orthorhombic PdPtGa (Pnma, No. 62) / r²SCAN / Pd–Ga nearest-neighbor distance: 2.56 angstrom / Pt–Ga nearest-neighbor distance: 2.56 angstrom
BaCoPdSb2 (P4/nmm) / r²SCAN / Co–Sb nearest-neighbor distance: 2.68 angstrom / Pd–Sb nearest-neighbor distance: 2.71 angstrom / Ba–Co nearest-neighbor distance: 3.54 angstrom
tetragonal Sc₂NiPdC (P4/mmm, No. 123) / r²SCAN / Ni–C nearest-neighbor distance: 1.80 angstrom / Sc–C nearest-neighbor distance: 2.28 angstrom / Sc–Pd nearest-neighbor distance: 2.90 angstrom
tetragonal Ag₄CuF₆ (P4/mnc, No. 128) / r²SCAN+U / Cu–F nearest-neighbor distance: 1.87 angstrom / Ag–F nearest-neighbor distance: 2.45 angstrom
monoclinic PbCPH₆Br₃ (Pm, No. 6) / r²SCAN+rVV10 / C–H nearest-neighbor distance: 1.09 angstrom / P–H nearest-neighbor distance: 1.40 angstrom / H–Br nearest-neighbor distance: 2.58 angstrom / Pb–Br nearest-neighbor distance: 2.93 angstrom
hexagonal Zr₃Ti₂Ga₃ (P6₃/mcm, No. 193) / r²SCAN / Ti–Ti nearest-neighbor distance: 2.75 angstrom / Zr–Ga nearest-neighbor distance: 2.77 angstrom
trigonal Cs₃LiMn₂Br₉ (P-3m1, No. 164) / r²SCAN+U+rVV10 / Mn–Br nearest-neighbor distance: 2.57 angstrom / Li–Br nearest-neighbor distance: 2.72 angstrom / Cs–Br nearest-neighbor distance: 3.73 angstrom
tetragonal Hf₂Ni₂Ir (P4/mbm, No. 127) / r²SCAN / Ni–Ni nearest-neighbor distance: 2.33 angstrom / Hf–Ni nearest-neighbor distance: 2.50 angstrom / Ni–Ir nearest-neighbor distance: 2.73 angstrom
trigonal Ca₃Ga₃Ge₃O₁₄ (P321, No. 150) / r²SCAN / Ge–O nearest-neighbor distance: 1.72 angstrom / Ga–O nearest-neighbor distance: 1.83 angstrom / Ca–O nearest-neighbor distance: 2.36 angstrom
orthorhombic Na₂SrInF₈ (Pmmm, No. 47) / r²SCAN / In–F nearest-neighbor distance: 2.11 angstrom / F–F nearest-neighbor distance: 2.31 angstrom / Na–F nearest-neighbor distance: 2.35 angstrom / Sr–F nearest-neighbor distance: 2.44 angstrom
tetragonal Hf₂AgZn (P4mm, No. 99) / r²SCAN / Ag–Zn nearest-neighbor distance: 2.69 angstrom / Hf–Zn nearest-neighbor distance: 2.95 angstrom / Hf–Ag nearest-neighbor distance: 3.03 angstrom
CsErSnI6 (P312) / r²SCAN+rVV10 / Er–I nearest-neighbor distance: 3.00 angstrom / Sn–I nearest-neighbor distance: 3.16 angstrom / Cs–I nearest-neighbor distance: 3.75 angstrom
triclinic TlMnFeCl₅ (P-1, No. 2) / r²SCAN+U+rVV10 / Fe–Cl nearest-neighbor distance: 2.30 angstrom / Mn–Cl nearest-neighbor distance: 2.49 angstrom / Tl–Cl nearest-neighbor distance: 3.19 angstrom
monoclinic MoIBr₃ (C2/m, No. 12) / r²SCAN+U+rVV10 / Mo–Br nearest-neighbor distance: 2.52 angstrom / Mo–I nearest-neighbor distance: 2.82 angstrom
K2UWO6 (I4/mmm) / r²SCAN+U / W–O nearest-neighbor distance: 1.90 angstrom / U–O nearest-neighbor distance: 2.11 angstrom / K–O nearest-neighbor distance: 2.93 angstrom
Ca3PdIn3Si2 (P-62m) / r²SCAN / In–Si nearest-neighbor distance: 2.79 angstrom / Pd–In nearest-neighbor distance: 2.85 angstrom / Ca–Pd nearest-neighbor distance: 3.04 angstrom